Simulation summary

Zr3Ga5 (space group Cmcm), (001) surface by RPA, on RPBE's structures -> adsorption energy of CO in the RPA -1.40 eV
Pd2BiTe (10-10) surface (space group No. 187) by RPA, on RPBE's structures -> adsorption energy of CO in the RPA -0.57 eV
Dy2Ni2Tl (space group Cmmm), (010) surface by RPA, on RPBE's structures -> adsorption energy of CO in the RPA -1.81 eV
LaIr2GaSi (space group P4/nmm), (001) surface by RPA, on RPBE's structures -> adsorption energy of CO in the RPA -1.60 eV
TbRh2Si2 (0 0 1) surface (space group No. 139) by RPA, on RPBE's structures -> adsorption energy of CO in the RPA -1.37 eV
Ti3Ni4Si4 (0 0 1) surface (space group No. 71) by RPA, on RPBE's structures -> adsorption energy of CO in the RPA -1.95 eV
Ti2CuGa (1 1 1) surface (space group No. 123) by RPA, on RPBE's structures -> adsorption energy of CO in the RPA -1.45 eV
Sc2NbAlB8 (0001) surface (space group No. 191) by RPA, on RPBE's structures -> adsorption energy of CO in the RPA -1.65 eV
HoPd5Si (1 1 2) surface (space group No. 123) by RPA, on RPBE's structures -> adsorption energy of CO in the RPA -1.36 eV
Sc3SnB (space group Pm-3m), (100) surface by RPA, on RPBE's structures -> adsorption energy of CO in the RPA -1.59 eV
Zr5NiSb3 (10-10) surface (space group No. 193) by RPA, on RPBE's structures -> adsorption energy of CO in the RPA -1.74 eV
YRh5 (space group P6/mmm), (11-21) surface by RPA, on RPBE's structures -> adsorption energy of CO in the RPA -2.02 eV
Gd3GaO6 (1 1 0) surface (space group No. 36), sites: 1 by the study of adsorption in the RPA (on RPBE's orbitals and r2SCAN+U's structures) -> adsorption energy of CO in the RPA -0.32 eV
Ti4CN3 (space group R-3m), (0001) surface by RPA, on RPBE's structures -> adsorption energy of CO in the RPA -1.96 eV
Sc3CoC4 (1 1 2) surface (space group No. 71) by RPA, on RPBE's structures -> adsorption energy of CO in the RPA -1.45 eV
Rh2CuZn3 (0 1 0) surface (space group No. 65) by RPA, on RPBE's structures (remark: relaxed again to a volume 8% larger than its try's) -> adsorption energy of CO in the RPA -1.40 eV
Hf2InN (0001) surface (space group No. 194), sites: 2 by RPA, on RPBE's structures -> adsorption energy of CO in the RPA -2.16 eV
AgAu5Ge (0 0 1) surface (space group No. 123) by RPA, on RPBE's structures -> adsorption energy of CO in the RPA -0.05 eV
CaNi3Al2 (0 1 0) surface (space group No. 65), sites: 2 by RPA, on RPBE's structures -> adsorption energy of CO in the RPA -1.54 eV
YRu2Si2 (0 0 1) surface (space group No. 139) by RPA, on RPBE's structures -> adsorption energy of CO in the RPA -0.44 eV
Ru2Be2Al (space group P4/mbm), (100) surface by RPA, on RPBE's structures -> adsorption energy of CO in the RPA -2.00 eV
La2Al3Si (space group Pmm2), (111) surface by RPA, on RPBE's structures -> adsorption energy of CO in the RPA -0.49 eV
Ca2Ir2Ga (1 1 2) surface (space group No. 71) by RPA, on RPBE's structures -> adsorption energy of CO in the RPA -2.05 eV
Cu3Ga (space group P63/mmc), (0001) surface by RPA, on RPBE's structures (remark: relaxed again to a volume 9% larger than its try's) -> adsorption energy of CO in the RPA -0.19 eV
Ca2Rh3Al (space group R-3m), (10-11) surface by RPA, on RPBE's structures -> adsorption energy of CO in the RPA -1.84 eV
Li2NiSi (space group F-43m), (111) surface, sites: 1 by RPA, on RPBE's structures -> adsorption energy of CO in the RPA -1.19 eV
ordered Hf0.5Zr0.5 (10-11) surface (space group No. 187) by RPA, on RPBE's structures -> adsorption energy of CO in the RPA -3.59 eV
Ce2Ni3Ru3B4 (space group P6/mmm), (10-10) surface, sites: 2 by RPA, on RPBE's structures -> adsorption energy of CO in the RPA -1.86 eV
Zr2Zn3Ga3 (0 0 1) surface (space group No. 47) by RPA, on RPBE's structures -> adsorption energy of CO in the RPA -0.99 eV
Rb2PtC2 (10-10) surface (space group No. 164), sites: 1 by the study of adsorption in the RPA (on RPBE's orbitals and r2SCAN+rVV10's structures) -> adsorption energy of CO in the RPA -0.43 eV
Mg3Rh3Sn (space group R-3m), (10-11) surface by RPA, on RPBE's structures -> adsorption energy of CO in the RPA -2.05 eV
ordered Ta0.5Nb2.5C2 (1 0 0) surface (space group No. 12) by RPA, on RPBE's structures -> adsorption energy of CO in the RPA -4.01 eV